First-principles data

According to r²SCAN, an In atom (bonded to 5 O; 2.76 Å from the defect) at interstitial H (charge -1; as a hydroxyl; nearest metals In at 2.5 Å, Zn at 2.6 Å, In at 2.8 Å, Zn at 2.8 Å and Zn at 2.8 Å) in amorphous InGaZnO4 of low density (4.75 g/cm³) (remark: such values missed their lab check, which had only other elements; a learned potential made the glass; metals trap two of the electrons, and in HSE06 such forms are almost never as stable as charge +1; includes a lasting rearrangement of the glass) has a ¹¹⁵In NQCC (C_Q) of -206 MHz and a quadrupolar asymmetry of 0.59.